| crystal | symmetry | method | orbital moments (spins along c, Cr) [μB] | orbital moments (spins along b, Cr) [μB] |
|---|---|---|---|---|
| orthorhombic vanadium chromium germanide V2CrGe6 | #21 | r2SCAN + spin-orbit coupling | -0.002 | 0.002 |